FeK2CsCl5 (I4/mcm) by r²SCAN+U+rVV10 -> calculated band gap 2.95 eV
CuSr2AsP (Pmmn) by r²SCAN+rVV10 -> mean Bader charge (Sr) 1.42 e, mean Bader charge (Cu) -0.04 e, mean Bader charge (As) -1.41 e, mean Bader charge (P) -1.39 e
AlF3 (Cmcm) by r²SCAN shifted to the HSE06 gap -> refractive index at long wavelengths 1.33, electronic permittivity 1.77, refractive index at 589 nm 1.33, birefringence at long wavelengths 0.001, birefringence at 589 nm 0.001, Abbe number 150; vs lab value: AlF3 (triclinic): refractive index = 1.38 (at 589 nm)
Sn2KCs2F7 (C2/m) by r2SCAN -> electron mass (at 5° from c) 0.56 m_e, electron mass (along b) 0.75 m_e, electron mass (at 5° from the normal to the bc plane) 0.78 m_e
CuCe2KS5 (I4/mcm) by r²SCAN shifted to the HSE06 gap -> refractive index at long wavelengths 3.57, electronic permittivity 12.8, refractive index at 589 nm 2.50, birefringence at long wavelengths 0.112, birefringence at 589 nm 0.310, onset of direct absorption at 1 per μm 1.02 eV
Ir4Tb5Ge10 (P4/mbm) by r2SCAN -> electrons per atom (filled shells, Tb 5d) 2.2, band centre from the Fermi level (filled shells, Tb 5d) -2.95 eV, electrons per atom (filled shells, Ir 5d) 8.1, band centre from the Fermi level (filled shells, Ir 5d) -3.25 eV, electrons per atom (filled shells, Ge 4s) 1.4, band centre from the Fermi level (filled shells, Ge 4s) -8.98 eV
InPtCa (Pnma) by r2SCAN -> permittivity at 633 nm (ε1) -3.7, permittivity at 633 nm (ε2) 12
Ti12Cu9Bi2O36 (P-3) by r²SCAN+U -> sizes of spin moments (with spin-orbit coupling, Cu) 0.69 μB
TiTa4Nb5 (P4/mmm) by r2SCAN -> states at the Fermi level per eV per atom of its element (Ti 3d) 1.26, states at the Fermi level per eV per atom of its element (Ta 5d) 1.06, states at the Fermi level per eV per atom of its element (Nb 4d) 1.14
CrAl2S4 (I-4) by r2SCAN -> quadrupole coupling size (S) 10.9 MHz, highest NQR line (S) 5.63 MHz
CuCoTi2 (P4/mmm) by r2SCAN -> permittivity at 633 nm (ε1) 4.9, permittivity at 633 nm (ε2) 13
K3Np2O7 (P-1) by r²SCAN+U -> volume 16.8 Å³ per atom
InMg2AgS4 (I-42m) by r²SCAN shifted to the HSE06 gap -> onset of direct absorption at 1 per μm 2.85 eV, calculated onset above band gap 0.03 eV, onset of direct absorption at 10 per μm 3.90 eV, direct absorption at 589 nm 0.00 per μm, efficiency of an ideal solar cell 0.5 μm thick by direct absorption 6.2 %
HfPu2Na3Se6 (C2/m) by r²SCAN+rVV10 -> volume 25.0 Å³ per atom
Cu2MnSbS4 (I-42m) by r2SCAN -> magnetisation 0.29 T, spin polarisation at Fermi level 20 %
CH4Co2O7P2 (C2/c) by r²SCAN+rVV10 -> elastic constant (C46) 1.8 GPa